Computed values

[PBE+U] Ba3HgMnO6 (R-3c): maximum atom-resolved spin moment = 3.170 μB